{"compound": "NaBa3O", "space_group": "P63/mmc, no. 194", "system": "(10-10) slab", "method": "DFT-r2SCAN", "work function [eV]": 2.7}
{"compound": "TaW3", "space_group": "Immm", "system": "(112) surface", "method": "r²SCAN+rVV10", "work function [eV]": 4.9}
{"compound": "LiRuIn2", "space_group": "Fm-3m, no. 225", "system": "(211) slab", "method": "DFT-PBEsol", "work function [eV]": 4.0}
{"compound": "La5Sb4S", "space_group": "I4/m", "system": "(310) surface", "method": "r²SCAN+rVV10", "work function [eV]": 3.4}
{"compound": "arsenopyrite-type rhodium diantimonide", "system": "(100) slab", "method": "DFT-r2SCAN", "work function [eV]": 4.8}
{"compound": "Os3Sn7", "space_group": "Im-3m, no. 229", "system": "(321) slab", "method": "DFT-r2SCAN", "work function [eV]": 4.3}
{"compound": "NiRhGe4", "space_group": "P4/mmm, no. 123", "system": "(101) slab, nonmagnetic calculation", "method": "DFT-r2SCAN", "work function [eV]": 4.6}
{"compound": "Y3SnN2", "space_group": "P63/mmc, no. 194", "system": "(10-10) slab", "method": "DFT-r2SCAN", "work function [eV]": 2.8}
{"compound": "tricopper arsenide (Cu3As)", "space_group": "Pm-3m, no. 221", "system": "(210) slab", "method": "DFT-r2SCAN", "work function [eV]": 5.0}
{"compound": "Zr3Ir", "space_group": "I-42m, no. 121", "system": "(001) slab", "method": "DFT-r2SCAN", "work function [eV]": 3.2}
{"compound": "Ti3C2N", "space_group": "Immm, no. 71", "system": "(103) slab", "method": "DFT-r2SCAN", "work function [eV]": 3.7}
{"compound": "Y2W2C3", "space_group": "C2/m", "system": "(10-1) surface", "method": "DFT-r2SCAN", "work function [eV]": 3.4}